DFT results

r²SCAN predicts that TaPtGa in F-43m has an elastic modulus c11 of 264 GPa, an elastic modulus c12 of 159 GPa and an elastic modulus c44 of 103 GPa.
HSE gives strontium polonide (SrPo) in Fm-3m a high-frequency dielectric constant of 6.14, an optical refractive index of 2.48, a refractive index anisotropy (Δn) of 0.000, an optical reflectivity at photon energies below Eg of 0.180 and an electronic polarizability of 11.9 Å³ per formula unit.
HSE06 with spin–orbit coupling predicts that mobile electrons in alpha-tin monosulfide in Pnma has a thermoelectric power at 900 K and a carrier density of 1e+18 cm⁻³ of -559 μV K⁻¹, a thermoelectric power at 900 K and a carrier density of 1e+19 cm⁻³ of -367 μV K⁻¹, a thermoelectric power at 900 K and a carrier density of 1e+20 cm⁻³ of -201 μV K⁻¹ and a thermoelectric power at 900 K and a carrier density of 1e+21 cm⁻³ of -104 μV K⁻¹.
r2SCAN+rVV10 gives ZnMnGa4Se8 in P-4 (temperature: 300 K) a size of cubic forces relative to harmonic forces in per cent for classical thermal motion of 18, a four-phonon scattering as a percentage of all scattering of heat-carrying phonons of 8 and a percentage of lattice thermal conductivity from wave-like tunnelling of 1.